Task: estimate the ωB97M-V//ωB97X-D3(BJ) result for the gas-phase dissociation Ru(C4H6)(CO)2⁻ → Ru(CO)2⁻ + 1,3-C4H6 (ligand: butadiene) (remark: not checked against measurements).
Answer: ΔE of dissociation at 0 K 2.71 eV

Task: estimate the ωB97X-D3(BJ) result for the product complex of the gas-phase reaction HfCpCl3 + Si(CH3)(OSiH3)3 → Hf(CH3)Cl3 + Si(OSiH3)3(cyclo[CHCHCHCHCH]) (singlet; second reactant: a molecular model of a methyl; surface modeled: a low-k organosilicate).
Answer: length of the Hf–C bond that is cleaved in the reaction 4.44 Å, Mayer bond order of the Hf–C bond broken in the reaction 0.00, length of the Si–C bond that is cleaved in the reaction 3.40 Å, Mayer bond order of the Si–C bond broken in the reaction 0.03, r_Hf–C (bond formed during the reaction) 2.24 Å and Mayer bond index of the Hf-C bond that the reaction creates 1.07

Task: estimate the CCSD(T)//ωB97X-D3(BJ) result for the addition MoO<sub>2</sub>I<sub>2</sub>(g) + SiH<sub>2</sub>Cl<sub>2</sub>(g) → MoO(SiH<sub>2</sub>ClO)ClI<sub>2</sub>(g) (remark: not checked against measurements).
Answer: ΔH of reaction at 298 K -6.0 kJ mol⁻¹

Q: What does RPA@r2SCAN on r2SCAN+rVV10 geometries give for the 180° domain wall on (10-10) in wurtzite GaP (the zigzag inversion boundary IDB*) (remark: not checked against measurements; in a short cell, with convergence untested)?
A: The wall energy is 269 mJ/m² and the areal energy barrier for rigid domain-wall motion by one step is 522.0 mJ/m².

Task: estimate the r2SCAN+rVV10 result for the W_5 cluster on α-cristobalite SiO<sub>2</sub>(101) (4.9 NH<sub>2</sub>/nm²) (most favorable adsorption geometry found, cluster unreacted with the surface) (remark: this method missed its lab check; may include a change of the surface itself; rests on an intact structure that is metastable against reacting with the surface; the surface is metastable, as it has a lower form).
Answer: average adatom–adatom binding energy per atom of the cluster, isolated-adatom reference (positive = attractive) 3.62 eV, energy to remove one atom from the cluster as an isolated adatom 5.05 eV, E/atom above the bulk metal 3.80 eV, E<sub>b</sub> = (E<sub>slab</sub> + n E<sub>atom</sub> − E<sub>cluster</sub>/slab)/n 4.56 eV and energy to split into supported clusters of 3 and 2 atoms 6.37 eV

Q: What does DD-r2SCAN give for a substitutional Co impurity at the Hf site in Hf1 O4 Zr1 (Pc, #7) (net spin moment: 3 μB for charge -2, 2 μB for charge -3) (remark: a real capture probably passes through an excited state; from an extrapolated curve; such barriers missed their lab check, and real ones can be far lower)?
A: The Marcus electron-capture barrier, q = -2 is 0.15 eV.

Q: What does PBEsol ΔSCF on r2SCAN+rVV10 geometries give for a surface Mo atom (bonded to O and 10 Mo, and to O of the adsorbate; 1.2 Å below the adsorbate-free surface's top heavy atom; one of 2 alike) beside reacted hexafluoroacetylacetone (enol) (split into C5HF6O2 (on Mo) and H (on O)) on Mo(110) slab with a p(2×1) array of O adatoms in threefold-coordinated hollows (½ monolayer) (coverage 0.89 × 10¹⁴ cm⁻²) (remark: its lab check passed, but had no case like this; other products may be lower)?
A: The Mo 3d5/2 binding energy (referenced to the Fermi level, calibrated to one measured line) is 228.09 eV and the ΔBE(Mo 3d5/2) vs. the substrate peak is 0.20 eV.

Q: What does optB88-vdW//rev-vdW-DF2 give for Si adlayer on the Pt(111) surface (A = 1.29 nm²) (remark: the surface itself rearranges)?
A: The mean formation energy per adsorbate at 11.7 per nm², against SiH<sub>4</sub>(g) and H<sub>2</sub>(g) is -0.89 eV and the mean formation energy per adsorbate at 14.8 per nm², against SiH<sub>4</sub>(g) and H<sub>2</sub>(g) is -0.72 eV.

Task: estimate the ωB97M-V//ωB97X-D3(BJ) result for gaseous Ir(OMe)⁺ (cation of: methoxoiridium).
Answer: lowest-energy spin multiplicity 4

Task: estimate the PBE0-D3(BJ) result for gaseous [InMe2I]2.
Answer: In-C bond distance, center to ligand 2.138 Å, In-I bond distance, center to ligand 2.930 Å, q(In) of the central atom, IAO 0.76 e, q(In) of the central atom from Bader analysis 1.22 e and interatomic distance between the two central atoms 4.020 Å

Task: estimate the rev-vdW-DF2//r2SCAN+rVV10 result for the reaction Ni* + Cl* + H2O(g) → Ni(OH)* + HCl(g) at a top Ni atom (originally bonded to 5 Cl) on NiCl2(10-14) (1.44 nm² cell) (remark: not checked against measurements).
Answer: reaction energy of the ligand uptake step 0.45 eV

Q: What does TASK give for an O vacancy with added 2 H near the interface of amorphous Al2O3 on amorphous InGaZn4O7 (0.2 Å into the amorphous Al2O3 from interface 1) (remark: one site in one model; one charge is only metastable; its depth differs with its charge; the same calculation in HSE06 missed its lab check)?
A: The +2/+1 CTL referenced to the VBM of amorphous InGaZn<sub>4</sub>O<sub>7</sub> is 4.12 eV.

Task: estimate the r2SCAN+rVV10 result for the reaction PH3(g) + H* → PH2* + H2(g) (exchange with a surface group; the two bonds swap partners) at a surface Si atom on hydrogen-terminated Si(001)-2×1 surface (surface supercell of 2.36 nm²) (remark: not checked against measurements).
Answer: activation barrier relative to the adsorbed state 2.12 eV, TS energy vs. separated reactants 1.92 eV, energy barrier of the reverse surface reaction, from adsorbed products 2.22 eV and overall energy barrier including desorption (largest rise from any state to a later one) 2.12 eV

Task: estimate the PBE0-D3(BJ)/SMD//B3LYP-D4 result for Si-Cl bond scission (SiO<sub>2</sub> with Cl residue, cluster model: Si(OSiH<sub>3</sub>)<sub>3</sub>-Cl, etchant: OH⁻, solvent: water) (direct reaction in 1 M etchant without forming an adduct, 3 extra explicit solvent waters) (remark: this method missed its lab check).
Answer: effective activation Gibbs energy at 25 °C (maximum rise above the lowest preceding minimum, reactants included) 55.3 kJ mol⁻¹ and log10 of the Eyring rate constant per bond (s⁻¹) at 25 °C and 1 M etchant 3.1

Task: estimate the transition-state theory on optB88-vdW//r2SCAN+rVV10 result for the reaction Hf(MeCp)2Me(OMe) → C14H19HfO* + H* (by C-H scission; Hf(MeCp)2Me(OMe) = methoxo(methyl)bis(methylcyclopentadienyl)hafnium) at a full inhibitor layer of butanal (bound by butanal → C4H7O* + ½ H2; 3.8 per nm²), less one molecule per cell, on bare Ru(0001) (1.57 nm² cell, gas at 10 Pa) (remark: not checked against measurements; with estimated vibrations).
Answer: Arrhenius activation energy of the surface reaction starting from the adsorbed state at 250 °C 0.90 eV, log k (base 10, k in s⁻¹) for the surface reaction from the adsorbed state at 250 °C 1.8, log10 of the reverse rate constant in s⁻¹ at 250 °C 7.7 and log10 of the reaction probability at 250 °C -5.8

Q: What does r2SCAN+rVV10 give for the band of the antisymmetric N-H stretch of hydrogen-bonded NH2 bonded to Si (the lower in wavenumber of 2 such; 3 modes per cell) at the reacting site after the step N-MoF5* + N2H4 → N-MoF4(NHNH2)* + HF (earlier: MoF6 binds at N-H and loses F as HF; one surface proton had also moved) on β-Si3N4(0001) with 6.0 NH2 and 6.0 NH per nm² (1.5 nm² cell) (remark: such values missed their lab check in r2SCAN+rVV10; the product may have lower forms)?
A: The intensity-weighted band centre (harmonic) is 3563 cm^-1 and the harmonic wavenumber ν̃ of the deuterated analogue (D instead of H) is 2623 cm^-1.

Task: estimate the HISS result for Li on In's site in zinc-blende InP (F-43m) (net spin 0 μB at charge 0 and 1 μB at charge -1) (remark: one vibration describes it poorly; from an extrapolated curve; such barriers missed their lab check, and real ones can be far lower).
Answer: Marcus electron-capture barrier, q = 0 0.00 eV, classical activation energy for hole capture at charge -1, from the CC diagram 0.73 eV and Marcus barrier for hole capture in charge state -1 0.34 eV

Task: estimate the RPBE on r2SCAN geometries result for Ni diffusion via vacancies in Al1 Ru1 (Pm-3m, #221) (Al-substitutional, in a pair with V_Al, rich limits at Δμ<sub>i</sub> = 0 or zero vacancy formation energy, whichever is reached first, without other compounds) (remark: the same calculation in r2SCAN missed its lab check; a lower, disordered structure isn't counted; an upper bound; the vacancy wasn't relaxed in its final electronic state; diffusion in real samples may be far faster).
Answer: activation energy of diffusion with equilibrium vacancies, Ru-rich 5.14 eV and activation energy of diffusion with equilibrium vacancies, Al-rich 6.41 eV

Q: What does r²SCAN give for a freestanding 0.56-nm-diameter nanowire oriented along the [111] direction of Ru1 Si1 (Pm-3m, #221) (10 atoms per unit cell, composition Ru<sub>5</sub>Si<sub>5</sub>)?
A: The proportion of bulk bonds up to 3.03 Å long missing from the unrelaxed as-cut structure is 46 % and the fraction of undercoordinated atoms in the ideal bulk-cut structure is 100 %.

Task: estimate the HSE06-D3//r2SCAN+rVV10 result for HfCl<sub>4</sub> adsorbed on hydroxylated rutile SnO<sub>2</sub>(110), with 4.7 terminal OH and 4.7 bridging OH per nm² (molecular adsorbate, areal density 0.78 nm⁻²) (remark: not checked against measurements; depends on the slab's thickness).
Answer: adsorption energy E<sub>ads</sub> (negative = exothermic) -2.13 eV

Q: What does HSE give for a substitutional Sn impurity at the In site adjacent to antisite Zn on the Ga sublattice in Ga1 In1 O4 Zn1 (P2/m, #10) (cation-ordered cell, minimum-energy defect configuration for every charge state) (remark: the supercell may bias an open shell's anisotropy; not checked against measurements)?
A: The ε(+1/0) − E<sub>VBM</sub> at ΔV/V = -1.5% (hydrostatic) is 0.355 eV, the ε(+1/0) − E<sub>VBM</sub> at ΔV/V = +1.5% (hydrostatic) is 0.436 eV, the ε(+1/0) − E<sub>VBM</sub> at -2% biaxial (001) strain is 0.474 eV, the ε(+1/0) − E<sub>VBM</sub> at +2% biaxial (001) strain is 0.305 eV, the thermodynamic transition level ε(+1/0) relative to the valence band maximum, uniaxial stress along [100] giving -1% strain is 0.392 eV and the thermodynamic transition level ε(+1/0) relative to the valence band maximum, uniaxial stress along [100] giving +1% strain is 0.402 eV.

Q: What does RPBE ΔSCF on r2SCAN+rVV10 geometries give for a surface Ti atom (bonded to 7 Si, and to Cl of the adsorbate; 0.1 Å above the adsorbate-free surface's top heavy atom) beside reacted AlCl3 (inserted into a surface bond) on clean C54-TiSi<sub>2</sub>(001) (coverage 0.64 × 10¹⁴ cm⁻²) (remark: its lab check passed, but had no case like this; the thin slab distorts; the surface is metastable, as it has a lower form; other products may be lower)?
A: The ΔBE(Ti 2p3/2) vs. the substrate peak is 0.61 eV.

Q: What does r2SCAN+rVV10 give for TiCl<sub>4</sub> adsorbed on hydroxylated wurtzite ZnO(10-10), with 3.0 terminal OH, 3.0 bridging OH and 3.0 H<sub>2</sub>O per nm² (molecular adsorbate, areal density 0.75 nm⁻²) (remark: not checked against measurements; partly dissociated, with a bond stretched by over 18%; a bond of the surface opens)?
A: The adsorption energy E<sub>ads</sub> (negative = exothermic) is -2.02 eV.

Q: What does harmonic transition-state theory on RPBE//rev-vdW-DF2 give for the step in which adsorbed Ta(CH<sub>3</sub>)<sub>3</sub>Cl and adsorbed AlH(CH<sub>3</sub>)<sub>2</sub>Cl react to give adsorbed TaH(CH<sub>3</sub>)<sub>3</sub>Cl and adsorbed Al(CH<sub>3</sub>)<sub>2</sub>Cl on Al-terminated Al<sub>3</sub>Ta(110)?
A: The log10 of the forward rate constant in site⁻¹ s⁻¹ at 200 °C and unit coverages is -2.9, the log10 of the forward rate constant in site⁻¹ s⁻¹ at 300 °C and unit coverages is -0.4, the log10 of the forward rate constant in site⁻¹ s⁻¹ at 400 °C and unit coverages is 1.3 and the log10 of the reverse rate constant in s⁻¹ at 300 °C, per site at unit coverages is 2.8.

Q: What does B2GP-PLYP-D3(BJ)//ωB97X-D3(BJ) give for gaseous W(C6H6)⁻ (doublet, anion of: (benzene)tungsten) (remark: a ground state's spin is unsure)?
A: The electronic energy of the S = 3/2 state relative to the S = 1/2 state is 0.35 eV.

Task: estimate the HSE06 on r2SCAN+rVV10 geometries result for rutile TiO2 ((100) film strained 50% of the way to the lattice of MoO2, space group Pnnm) (remark: not checked against measurements).
Answer: theoretical band gap 3.5 eV

Q: What does harmonic transition-state theory on rev-vdW-DF2 give for the reaction Al(CH3CH(CH2)CH3)(Cp)* → Al(CH3CH(CH2)CH3)* + (Cp)* on Al/Ir-terminated IrAl(110) (remark: this method missed its lab check on barriers; the saddle is mainly another motion than the bond's breaking)?
A: The log10 k<sub>fwd</sub> (s⁻¹) at 200 °C is 5.5, the log10 k<sub>fwd</sub> (s⁻¹) at 300 °C is 7.0, the log10 k<sub>fwd</sub> (s⁻¹) at 400 °C is 8.0 and the log10 of the reverse rate constant in s⁻¹ at 300 °C, per site at unit coverages is 6.8.

Q: What does harmonic transition-state theory on optB88-vdW//rev-vdW-DF2 give for H loss from SiH<sub>2</sub>N(C(CH<sub>3</sub>)(NCH(CH<sub>3</sub>)<sub>2</sub>))(CH(CH<sub>3</sub>)<sub>2</sub>)* to give SiHN(C(CH<sub>3</sub>)(NCH(CH<sub>3</sub>)<sub>2</sub>))(CH(CH<sub>3</sub>)<sub>2</sub>)* + H* on CoSi(100) (Co/Si-terminated) (remark: the same calculation in rev-vdW-DF2 missed its lab check on barriers)?
A: The log10 k<sub>fwd</sub> (s⁻¹) at 200 °C is 8.7, the log10 k<sub>fwd</sub> (s⁻¹) at 300 °C is 9.4, the log10 k<sub>fwd</sub> (s⁻¹) at 400 °C is 9.9 and the log10 of the reverse rate constant in s⁻¹ at 300 °C, per site at unit coverages is 12.0.

Q: What does HSE06 on r2SCAN geometries give for an O atom (bonded to 1 In, 1 Ga and 1 Zn; 3.19 Å from the defect) at an O vacancy (charge 0; the missing O was bonded to 3 In; nearest metals In at 1.3 Å, In at 1.9 Å, In at 2.6 Å, In at 3.6 Å and Zn at 3.8 Å) in amorphous In-Ga-Zn oxide (In:Ga:Zn = 3:1:2) (remark: such values missed their lab check; a learned potential made the glass)?
A: The ¹⁷O C_Q is 4.07 MHz.

Q: What does r²SCAN give for N1 Ta1 (P-6m2, #187) (WC structure, under uniaxial tensile stress along [0001]) (remark: past the first instability in r2SCAN)?
A: The transverse strain ε<sub>⊥</sub> orthogonal to [2-1-10] and the load under an applied tensile strain of 17.5% is -1.7 %, the transverse strain ε<sub>⊥</sub> orthogonal to [2-1-10] and the load under an applied tensile strain of 20% is -1.8 %, the transverse strain ε<sub>⊥</sub> orthogonal to [2-1-10] and the load under an applied tensile strain of 22.5% is -1.8 %, the transverse strain ε<sub>⊥</sub> orthogonal to [2-1-10] and the load under an applied tensile strain of 25% is -1.8 %, the transverse strain ε<sub>⊥</sub> orthogonal to [2-1-10] and the load under an applied tensile strain of 27.5% is -1.8 % and the transverse strain ε<sub>⊥</sub> orthogonal to [2-1-10] and the load under an applied tensile strain of 30% is -1.8 %.

Q: What does a mean-field microkinetic model on optB88-vdW//rev-vdW-DF2 (worse than guessing on published processes) give for the thermal ALD sequence of [Mo((CH<sub>3</sub>)<sub>3</sub>CN)2(N(CH<sub>3</sub>)<sub>2</sub>)2] and then SiH<sub>3</sub>CH<sub>3</sub> for MoSi<sub>2</sub> growth on (112)-oriented tetragonal MoSi<sub>2</sub> terminated by silicon (doses: 10 Pa for 2 s then 100 Pa for 10 s, with 5 s purges) (remark: this model missed its lab check; growth from the precursor alone may be false; the model has no sink for the precursor's carbon, so any that stays limits growth; saturation is unsure, as dense layers rebuild the surface; no growth of MoSi2, with solid Si3N4 favoured; that may be false, as this functional puts deposition too far uphill)?
A: The net Mo GPC at 100 °C is 0.00 atoms/nm², the net Si GPC at 100 °C is 0.00 atoms/nm², the net Mo GPC at 400 °C is 0.021 atoms/nm² and the net Si GPC at 400 °C is 0.042 atoms/nm².

Q: What does PBE0-D3(BJ)//ωB97X-D3(BJ) give for the gas-phase ion-pair formation e⁻ + ClNO2 → NO2⁺ + Cl⁻ + e⁻ (remark: not checked against measurements)?
A: The thermochemical threshold at 0 K is 7.67 eV.